Calculated properties

Crystal & Symmetry & Functional & Remark & Result \\
\hline
AuTc2Hf3 & P4/mmm & DFT (r2SCAN) & - & density 14.31 g/cm³; energy above competing phases -15 meV/atom; cohesive energy 6.43 eV/atom; states at Fermi level 0.53 per eV per atom \\
SnPt7 & Fm-3m & the RPA on formation and cohesion (on r2SCAN's orbitals) & from white Sn & formation energy by the RPA -0.22 eV per atom \\